DFT results

Crystal & Space group & Case & expt. & Theory & Work function [eV] \\
\hline
orthorhombic Sc$_2$Co$_5$B$_4$ (scandium cobalt boride) & Pbam & (310) facet & - & r2SCAN meta-GGA & 4.14 \\
rhombohedral Mg-Rh-Zn compound Mg$_2$RhZn$_3$ (02-21) & R-3m & - & - & r2SCAN meta-GGA & 4.07 \\
Mo4FeB3 & I4/mcm & (310) surface & - & r2SCAN meta-GGA & 4.38 \\
monoclinic Th$_2$Ni$_5$B$_4$ (thorium nickel boride) & C2/m & (110) facet, NM calculation & - & r2SCAN meta-GGA & 3.45 \\
orthorhombic Mg$_3$In$_2$Ge$_3$ (magnesium indium germanide) & Pnma & (201) facet & - & DFT (PBEsol) & 4.25 \\
orthorhombic Fe-Ga-Al compound Fe$_3$GaAl$_2$ (001) & Pmmm & - & - & r2SCAN meta-GGA & 4.43 \\
WCr2 & Fd-3m & (211) surface, no spin & - & r2SCAN meta-GGA & 4.46 \\
hexagonal Ni-Ga compound Ni$_2$Ga (10-12) & P6$_3$/mmc & NM calculation & - & r2SCAN meta-GGA & 4.79 \\
cubic Nb-Pt compound Nb$_3$Pt (331) & Fm-3m & - & - & r2SCAN meta-GGA & 4.30 \\
Ti3Al2O & P4132 & (100) surface & - & r2SCAN meta-GGA & 3.78 \\
tetragonal La-Al-Sn compound La$_2$Al$_2$Sn (201) & P4/mbm & - & - & r2SCAN meta-GGA & 3.44 \\
AuBi2 & P-3m1 & (0001) surface & - & r2SCAN+D4 & 3.93 \\
rhombohedral Al$_2$Hf$_5$N$_3$ (aluminum hafnium nitride) & R-3m & (01-12) facet & - & r2SCAN+rVV10 & 3.60 \\
rhombohedral La$_2$N (lanthanum nitride) & R-3m & (10-17) facet & - & r2SCAN+rVV10 & 2.59 \\
cubic Mn$_2$VGe (manganese vanadium germanide) & Fm-3m & (210) facet & - & r2SCAN+rVV10 & 4.06 \\
YSn2 & Cmcm & (041) surface & - & r2SCAN meta-GGA & 4.27 \\
La3AgN & Cmcm & (011) surface & - & r2SCAN meta-GGA & 2.72 \\
hexagonal Er$_5$Si$_3$ (erbium silicide) & P6$_3$/mcm & (11-22) facet & - & r2SCAN meta-GGA & 3.33 \\
ThAg2 & P6/mmm & (11-22) surface & - & r2SCAN+rVV10 & 3.54 \\
Ac7Rh5 & C2/m & (101) surface & - & r2SCAN meta-GGA & 2.55 \\
monoclinic Li-Mg-Hg compound Li$_4$MgHg (001) & P2$_1$/m & - & - & r2SCAN meta-GGA & 3.02 \\
tetragonal AgCu$_2$SbS$_4$ (102) & I-42m & - & - & r2SCAN meta-GGA & 5.57 \\
monoclinic Zr$_2$CuAs (zirconium copper arsenide) & P2$_1$/m & (012) facet & - & r2SCAN meta-GGA & 3.86 \\
FeB-type LaSi (010) & Pnma & - & - & r2SCAN meta-GGA & 2.84 \\
tetragonal Pr$_2$CdSi$_2$ (praseodymium cadmium silicide) & P4/mbm & (210) facet & - & r2SCAN meta-GGA & 3.85 \\
LaIr2 & Fd-3m & (311) surface & - & r2SCAN meta-GGA & 3.30 \\
Ba & Im-3m & (321) surface & Ba (Im-3m): work function = 2.48 eV (polycrystal, photoelectric) & r2SCAN+rVV10 & 2.39 \\
Ta4MoFe & P4/mmm & (110) surface & - & r2SCAN meta-GGA & 4.61 \\
perovskite-type ScRh$_3$B (211) & - & - & - & r2SCAN+rVV10 & 4.38 \\
L10 MnGa (201) & - & - & - & r2SCAN meta-GGA & 4.33 \\
monoclinic Pt$_5$B$_2$ (platinum boride) & C2/c & (312) facet & - & r2SCAN+rVV10 & 5.57 \\
orthorhombic La-Pt-Zn compound La$_3$Pt$_4$Zn$_7$ (123) & Immm & - & - & r2SCAN meta-GGA & 3.45 \\